First-principles data

Within HSE06, the chromium interstitial paired with substitutional boron (Cr$_{i}$–B$_{Si}$) in elemental silicon-I (charge +1, spin 2, about Cs symmetry, nucleus: Si with 1 B at 2.09 Å and 3 Si at 2.39 Å, 4.32 Å from the atom with the most spin) is found to have a Voronoi spin population of the atom of 0.010 electrons, a PAW-sphere s spin population of the atom of 0.004 electrons and a d-orbital spin population in the atom's PAW sphere of 0.002 electrons.